Y3IrPt2In2Sn in No. 38 was studied in DFT-r2SCAN, where its 11 component of the elastic stiffness tensor in Voigt notation equals 133 GPa, its 12 component of the elastic stiffness tensor in Voigt notation equals 94.7 GPa, its 13 component of the elastic stiffness tensor in Voigt notation equals 99.3 GPa, its 22 component of the elastic stiffness tensor in Voigt notation equals 178 GPa, its 23 component of the elastic stiffness tensor in Voigt notation equals 85.9 GPa and its 33 component of the elastic stiffness tensor in Voigt notation equals 174 GPa.
Within r2SCAN+rVV10, Sr6TeSe2S3 in No. 12 is found to have a 46 component of the elastic stiffness tensor in Voigt notation of -5.8 GPa.
Within r2SCAN+U, AlCrW2O8 in No. 13 is found to have a 46 component of the elastic stiffness tensor in Voigt notation of -13.5 GPa.
Sc2Al3 in No. 43 was studied in DFT-r2SCAN, where its 44 component of the elastic stiffness tensor in Voigt notation equals 57.3 GPa, its 55 component of the elastic stiffness tensor in Voigt notation equals 65.4 GPa and its 66 component of the elastic stiffness tensor in Voigt notation equals 23.4 GPa.
Within DFT-r2SCAN, V2Ni9Si in No. 123 is found to have a 11 component of the elastic stiffness tensor in Voigt notation of 324 GPa, a 12 component of the elastic stiffness tensor in Voigt notation of 188 GPa, a 13 component of the elastic stiffness tensor in Voigt notation of 186 GPa, a 33 component of the elastic stiffness tensor in Voigt notation of 325 GPa, a 44 component of the elastic stiffness tensor in Voigt notation of 133 GPa and a 66 component of the elastic stiffness tensor in Voigt notation of 143 GPa.
Within DFT-r2SCAN, Sc6TeSe2S3 in C2/m is found to have a 11 component of the elastic stiffness tensor in Voigt notation of 197 GPa, a 12 component of the elastic stiffness tensor in Voigt notation of 34.4 GPa, a 13 component of the elastic stiffness tensor in Voigt notation of 43.6 GPa, a 22 component of the elastic stiffness tensor in Voigt notation of 151 GPa, a 23 component of the elastic stiffness tensor in Voigt notation of 86.2 GPa and a 33 component of the elastic stiffness tensor in Voigt notation of 144 GPa.
Within r2SCAN+rVV10, CrSnSe3 in No. 11 is found to have a 44 component of the elastic stiffness tensor in Voigt notation of 8.5 GPa, a 55 component of the elastic stiffness tensor in Voigt notation of 13.3 GPa, a 66 component of the elastic stiffness tensor in Voigt notation of 37.2 GPa, a 15 component of the elastic stiffness tensor in Voigt notation of -0.7 GPa, a 25 component of the elastic stiffness tensor in Voigt notation of -0.1 GPa and a 35 component of the elastic stiffness tensor in Voigt notation of 0.6 GPa.
Zr3Al3C5 in No. 194 was studied in DFT-r2SCAN, where its 11 component of the elastic stiffness tensor in Voigt notation equals 433 GPa, its 12 component of the elastic stiffness tensor in Voigt notation equals 115 GPa, its 13 component of the elastic stiffness tensor in Voigt notation equals 94.4 GPa, its 33 component of the elastic stiffness tensor in Voigt notation equals 382 GPa and its 44 component of the elastic stiffness tensor in Voigt notation equals 178 GPa.